First-principles data

cubic Ni (nickel) in Fm3̄m, point defect Oᵢ, FM order, global-minimum site, CN(O–Ni) = 6 by RPBE -> O LVM energy (lowest of 3 modes, fixed host) 51 meV, intermediate ħω of the three localized O modes in a rigid host lattice 51 meV, ħω_max of the three O modes (fixed host) 51 meV
tetragonal NbAl₃ (niobium trialuminide) in I4/mmm, O trapped at a vacancy of Al, minimum-energy V_Al site, local environment of O: 4 Al, 1 Nb by r²SCAN -> O LVM energy (lowest of 3 modes, fixed host) 45 meV, intermediate ħω of the three localized O modes in a rigid host lattice 53 meV, ħω_max of the three O modes (fixed host) 56 meV
Cu in Fm-3m, interstitial O, most stable site, O next to 6 Cu by r²SCAN -> O LVM energy (lowest of 3 modes, fixed host) 51 meV, intermediate ħω of the three localized O modes in a rigid host lattice 51 meV, ħω_max of the three O modes (fixed host) 51 meV
cubic Ni₃Al (trinickel aluminide) in Pm3̄m, diffusion of interstitial O, rate-limiting transition state for 3D diffusion, O with 1 Al and 3 Ni neighbors by r²SCAN (remark: run without spin, though r2SCAN would give the crystal moments) -> vibrational quantum of O for the lower of two modes orthogonal to the reaction coordinate (rigid host) 75 meV, ħω of O (stiffer of two modes perpendicular to the path, fixed host) 79 meV
TaC in Fm-3m, interstitial O, most stable site, O next to 1 C by r²SCAN -> O LVM energy (lowest of 3 modes, fixed host) 70 meV, intermediate ħω of the three localized O modes in a rigid host lattice 70 meV, ħω_max of the three O modes (fixed host) 99 meV
cubic RhAl (rhodium aluminide) in Pm3̄m, O trapped at a vacancy of Al, O coordinated by 4 Al and 1 Rh, one Rh displaced from its lattice site onto the Al sublattice by r²SCAN -> O LVM energy (lowest of 3 modes, fixed host) 32 meV, intermediate ħω of the three localized O modes in a rigid host lattice 42 meV, ħω_max of the three O modes (fixed host) 56 meV
hexagonal Hf (hafnium) in P6₃/mmc, diffusion of interstitial O, rate-limiting transition state for 3D diffusion, O adjacent to 3 Hf by r²SCAN -> vibrational quantum of O for the lower of two modes orthogonal to the reaction coordinate (rigid host) 66 meV, ħω of O (stiffer of two modes perpendicular to the path, fixed host) 73 meV
Mo3Si in Pm-3n, O trapped at a vacancy of Mo, O next to 1 Si and 2 Mo by r²SCAN -> O LVM energy (lowest of 3 modes, fixed host) 42 meV, intermediate ħω of the three localized O modes in a rigid host lattice 47 meV, ħω_max of the three O modes (fixed host) 63 meV
cubic W (tungsten) in Pm3̄n, diffusion of interstitial O, rate-limiting transition state for 3D diffusion, O adjacent to 5 W by r²SCAN -> vibrational quantum of O for the lower of two modes orthogonal to the reaction coordinate (rigid host) 74 meV, ħω of O (stiffer of two modes perpendicular to the path, fixed host) 97 meV
cubic Nb (niobium metal) in Im3̄m, point defect Oᵢ, most stable position, O coordination: 6 Nb by r²SCAN -> O LVM energy (lowest of 3 modes, fixed host) 42 meV, intermediate ħω of the three localized O modes in a rigid host lattice 42 meV, ħω_max of the three O modes (fixed host) 78 meV
hexagonal Ti₂AlC in P6₃/mmc, point defect Oᵢ, most stable position, O coordination: 3 Al + 2 Ti by r²SCAN -> O LVM energy (lowest of 3 modes, fixed host) 44 meV, intermediate ħω of the three localized O modes in a rigid host lattice 54 meV, ħω_max of the three O modes (fixed host) 54 meV